cubic yttria (Ia3̄), (Ge_Y–Hᵢ) defect complex, q = +2, 6-fold coordinated Y site, host Y–O bond lengths 2.25–2.33 Å by r2SCAN (remark: such values missed their lab check, which had only other elements) → initial-state ΔBE(Y 3d) vs. defect-free crystal (single atom at r = 2.4 Å from defect center) 0.72 eV, initial-state ΔBE(Y 3d) vs. defect-free crystal (single atom at r = 2.5 Å from defect center) 0.66 eV, initial-state ΔBE(Y 3d) vs. defect-free crystal (single atom at r = 2.6 Å from defect center) 0.84 eV, initial-state ΔBE(Y 3d) vs. defect-free crystal (single atom at r = 4.2 Å from defect center) 0.77 eV, initial-state ΔBE(Y 3d) vs. defect-free crystal (single atom at r = 4.6 Å from defect center) 0.44 eV, initial-state ΔBE(Y 3d) vs. defect-free crystal (single atom at r = 4.7 Å from defect center) 0.44 eV